## Sr₆Lu₁₇AgO₃₂ (Pm, #6)
HSE06 results
formation energy per atom: -3.36 eV atom⁻¹

## SrPb₂TeO₆ (R-3, #148), gap: HSE06, wavelength: 589, thickness: 500
r²SCAN with independent particles and HSE06's gap, at long wavelengths results
index of refraction n(λ → ∞) at the independent-particle level: 2.13
independent-particle birefringence Δn in the long-wavelength limit: 0.041